* SrAu2Ga2 (P4/nmm, #129), at 2 GPa: PBEsol average DOS within approximately ±0.2 eV of the Fermi level 0.432 states/eV per atom